Computed values

Within r²SCAN+rVV10, ordered NbI2.5Br0.5 in Pmmn is found to have a formation energy per atom of -0.68 eV atom⁻¹.
Within r2SCAN, zirconium tantalum carbide (Zr3TaC4) in Pm-3m is found to have a formation energy per atom of -0.93 eV atom⁻¹.
Zr4Nb4Ni in Cmc21 was studied in r2SCAN, where its formation energy per atom equals -0.04 eV atom⁻¹.
Within r2SCAN, Ta2NbRe2 in I4/mmm is found to have a formation energy per atom of -0.40 eV atom⁻¹.
LiCuB2S4 in I-4 was studied in HSE06, where its formation energy per atom equals -0.67 eV atom⁻¹.
Within r²SCAN+rVV10, (SF3)(BF4) in P21/m is found to have a formation energy per atom of -2.37 eV atom⁻¹. Experimentally, (SF3)(BF4) (phase not stated) has a formation enthalpy of -2025 kJ/mol, or -2.332 eV/atom (298 K).
Within r2SCAN, magnesium palladium oxide (MgPd3O7) in R-3 is found to have a formation energy per atom of -0.89 eV atom⁻¹.
yttrium scandium selenide (YScSe2) in R3m was studied in r2SCAN, where its formation energy per atom equals -1.91 eV atom⁻¹.
Within r2SCAN, Ti2CoCuSn2 intermetallic in P-4m2 is found to have a formation energy per atom of -0.36 eV atom⁻¹.
ordered Ta0.75Nb0.25 in Pm-3n was studied in r2SCAN, where its formation energy per atom equals 0.07 eV atom⁻¹.
Within r²SCAN+U, SrLaNbVO6 in Pc is found to have a formation energy per atom of -3.25 eV atom⁻¹.
technetium nitride (Tc3N) in P63/mmc was studied in r2SCAN, where its formation energy per atom equals -0.15 eV atom⁻¹.
ScTi2Ge2N6 in R-3m was studied in PBEsol, where its formation energy per atom equals -1.11 eV atom⁻¹.
sodium zinc oxide (Na4ZnO3) in Cc was studied in r2SCAN, where its formation energy per atom equals -1.46 eV atom⁻¹.
Within HSE06, potassium magnesium aluminum arsenide (KMgAlAs2) in P21/c is found to have a formation energy per atom of -0.75 eV atom⁻¹.
Within r2SCAN, scandium zirconium tantalum nitride (Sc3Zr3TaN8) in P2/m is found to have a formation energy per atom of -1.88 eV atom⁻¹.
magnesium tin tungsten oxide (MgSn2WO6) in R3 was studied in r2SCAN, where its formation energy per atom equals -2.08 eV atom⁻¹.
K3Na3Bi2 in P-4m2 was studied in r²SCAN+rVV10, where its formation energy per atom equals -0.52 eV atom⁻¹.
Within r2SCAN, zirconium beryllium phosphide (Zr2BeP2) in P63/mmc is found to have a formation energy per atom of -1.14 eV atom⁻¹.
Within r2SCAN, iron tin sulfide (Fe2SnS4) in P-42m is found to have a formation energy per atom of -0.50 eV atom⁻¹.
Within r²SCAN+U, Ba6SrNi2O9 in I4mm is found to have a formation energy per atom of -2.47 eV atom⁻¹.
Within r²SCAN+rVV10, KSbTe in P21/m is found to have a formation energy per atom of -0.65 eV atom⁻¹.
Within HSE06, ordered In1.5Ga0.5O3 in R3 is found to have a formation energy per atom of -1.67 eV atom⁻¹.
Within r²SCAN+rVV10, magnesium zirconium tin selenide (MgZr2SnSe6) in R3 is found to have a formation energy per atom of -1.25 eV atom⁻¹.
KBa11Ru3OsH24O3F in Pm was studied in r2SCAN, where its formation energy per atom equals -1.01 eV atom⁻¹.
half-Heusler ZrNiSn in F-43m was studied in r2SCAN, where its formation energy per atom equals -0.75 eV atom⁻¹.
K3TeSeSCl in Pm was studied in r²SCAN+rVV10, where its formation energy per atom equals -1.30 eV atom⁻¹.
silver mercury gallium sulfide (AgHg2GaS4) in I-42m was studied in r²SCAN+rVV10, where its formation energy per atom equals -0.41 eV atom⁻¹.
Within HSE06, lanthanum silver oxide (LaAgO2) in R-3m is found to have a formation energy per atom of -2.27 eV atom⁻¹.
Within r2SCAN, BaGe2P2 in P42mc is found to have a formation energy per atom of -0.63 eV atom⁻¹.
lithium barium aluminum antimonide (LiBaAlSb2) in P3m1 was studied in r2SCAN, where its formation energy per atom equals -0.78 eV atom⁻¹.
Within HSEsol, copper scandium selenide (CuScSe2) in P3m1 is found to have a formation energy per atom of -1.34 eV atom⁻¹.